Calculated properties

* β-SiC, substitutional vanadium on the Si site, 3C polytype, charge -1, spin 1, about Td symmetry, nucleus: C with 3 Si at 1.85 Å and 1 V at 2.02 Å, 2.02 Å from the atom with the most spin, mean of 4 alike: PBEsol on HSE06 geometries (remark: not a gapped ground state in this method) ¹³C isotropic hyperfine parameter a_iso -7.74 MHz, dipolar ¹³C hyperfine coupling constant T (A∥ = a_iso + 2T) 0.14 MHz, atomic spin population (Voronoi partitioning) -0.003 electrons
* C in Fd-3m, Be_C-N_C complex, charge 0, spin 1/2, about Cs symmetry, nucleus: C with 3 C at 1.50 to 1.53 Å and 1 Be at 1.64 Å, 2.7 Å from the atom with the most spin, mean of 2 alike: DD-PBE0 on HSE06 geometries ¹³C isotropic hyperfine parameter a_iso 18.4 MHz, dipolar ¹³C hyperfine coupling constant T (A∥ = a_iso + 2T) 8.86 MHz, atomic spin population (Voronoi partitioning) 0.067 electrons